Calculated properties

At the r²SCAN level, orthorhombic aluminum magnesium boride shows a states at the Fermi level per eV per atom of its element (Al 3p) of 0.073 and a states at the Fermi level per eV per atom of its element (B 2p) of 0.054.
At the r²SCAN level, Ni2Mg2La (C2/m, monoclinic) shows a states at the Fermi level per eV per atom of its element (La 5d) of 0.78, a states at the Fermi level per eV per atom of its element (La 4f) of 0.085 and a states at the Fermi level per eV per atom of its element (Ni 3d) of 0.51.